DFT results

crystal, theory, γ_int [J m⁻²]
"Er3Si5/Si (111) interface, with Pd segregation", r2SCAN meta-GGA, -0.11
"IrSi/Si (100) interface, with Ag segregation", r2SCAN meta-GGA, 1.27
Nb3Ga/AlGaAs2 (110) interface, r2SCAN meta-GGA, 0.75
Re3B on GaN(000-1), r2SCAN meta-GGA, 2.79
Ir/InAs (110) interface, r2SCAN meta-GGA, 1.09
ScNiGa2/ZnSe (001) interface, r2SCAN meta-GGA, 0.13
Be2Fe/α-Ga2O3 (0001) interface, r2SCAN meta-GGA, -3.10
Zr2Cu/AlGaN2 (000-1) interface, r2SCAN meta-GGA, -1.07
MgGa2/4H-SiC (0001) interface, r2SCAN meta-GGA, 1.33
NiAl/InAlAs2 (110) interface, r2SCAN meta-GGA, 1.28
PtGe2/CdSe (000-1) interface, r2SCAN meta-GGA, 0.92
Pd2As/4H-SiC (000-1) interface, r2SCAN meta-GGA, 1.09
ZrGe/InGaP2 (110) interface, r2SCAN meta-GGA, 0.26
Zr3Ir/AlGaAs2 (001) interface, r2SCAN meta-GGA, -0.32
CuAl/ZnO (000-1) interface, r2SCAN meta-GGA, -2.42
LaPd5/ZnO (000-1) interface, r2SCAN meta-GGA, -1.05
TiC/AlGaN2 (10-10) interface, r2SCAN meta-GGA, 0.62
ZrGa2/AlGaAs2 (001) interface, r2SCAN meta-GGA, 0.55
NbCrN/c-BN (110) interface, r2SCAN meta-GGA, 2.80
ScNiGa2/3C-SiC (100) interface, r2SCAN meta-GGA, 1.85
TiAl3/CdTe (110) interface, r2SCAN meta-GGA, 0.72
Nb3Ge/Si (110) interface, r2SCAN meta-GGA, 0.37
Ga/GaN (000-1) interface, r2SCAN meta-GGA, 0.93
Pt3Sn on AlGaAs2(110), r2SCAN meta-GGA, 0.09
"TiSi on Si(110), with segregated S", r2SCAN meta-GGA, 1.15
"C49-TiSi2/Si (100) interface, with H segregation", r2SCAN meta-GGA, 1.65
BaSi6/SiGe (100) interface, r2SCAN meta-GGA, 0.04
NiSi/3C-SiC (100) interface, r2SCAN meta-GGA, 1.90
HfRh3/GaN (10-10) interface, r2SCAN meta-GGA, 1.45
Hf5Ga3 on InAlAs2(001), r2SCAN meta-GGA, -0.06
TiPdGe/N-terminated diamond (111) interface, r2SCAN meta-GGA, 2.35
ScRu/6H-SiC (0001) interface, r2SCAN meta-GGA, 1.05